Calculated properties

When the band of the Si-O stretch of O bonded to Ga and Si (mixed with the Ga-O stretch of O bonded to Ga and Si; one mode per cell) at the reacting site after the step Ga-O-H* + HfCl4 → Ga-O-HfCl3* + HCl (earlier: GaMe3 binds at O-H and loses Me as CH4, then H2O replaces the grafted group's Me with OH, releasing CH4 (twice)) on α-cristobalite SiO2(101) with 4.9 single silanols per nm² (1.6 nm² cell) is calculated with r²SCAN+rVV10 (remark: the product may have lower forms), the d_avg of the bonds involved in the stretching mode is 1.592 Å, the Cartesian force constant of the bonded pair projected onto the bond axis is 31.3 eV/Å² and the share of the assigned vibration in the band is 59 %. When the band of the symmetric N-H stretch of weakly hydrogen-bonded NH2 bonded to Hf and Si (the lower in wavenumber of 2 such; one mode per cell) at the reacting site before the step N-HfCl(NH2)2* + NH3 → N-Hf(NH2)3* + HCl (earlier: HfCl4 binds at N-H and loses Cl as HCl, then NH3 replaces the grafted group's Cl with NH2, releasing HCl (twice)) on β-phase Si3N4 (0001) surface with areal densities of 6.0 NH2/nm² and 6.0 NH/nm² (1.5 nm² cell) is calculated with rev-vdW-DF2, the d_avg of the bonds involved in the stretching mode is 1.031 Å. When the band of the C-C stretch of CH bonded to two C and Ru (mixed with the bend of CH bonded to two C and Ru; the 2nd highest in wavenumber of 4 such; one mode per cell) at the reacting site after the step C5H5* → C5H4* + H* (earlier: Cp is adsorbed alone) on bare Ru(0001) (1.0 nm² cell) is calculated with rev-vdW-DF2 (remark: the product may have lower forms), the d_avg of the bonds involved in the stretching mode is 1.482 Å. When the band of the Hf-O stretch of O bonded to three Hf (mixed with the antisymmetric Hf-O stretch of O bonded to three Hf; the lower in wavenumber of 2 such; one mode per cell) at the reacting site after the step O-H* + O-HfCl3* → (O)2HfCl2* + HCl (earlier: HfCl4 binds at O-H and loses Cl as HCl; one surface proton had also moved) on hydroxylated (001)-oriented monoclinic HfO2 surface with 7.6 × 10¹⁴ bridging OH/cm² (1.1 nm² cell) is calculated with DFT (PBEsol) (remark: the product may have lower forms), the d_avg of the bonds involved in the stretching mode is 2.156 Å.